First-principles data

h-BN, B-on-N antisite defect, at the measured lattice, charge +1, spin 1/2, about C1 symmetry, nucleus: B with 2 N at 1.41 to 1.44 Å and 1 B at 1.71 Å, 1.71 Å from the atom with the most spin / r²SCAN on HSE06 geometries (remark: the state is in doubt) / ¹¹B nuclear quadrupole coupling eQV_zz/h 4.03 MHz / Voronoi spin population of the atom 0.127 electrons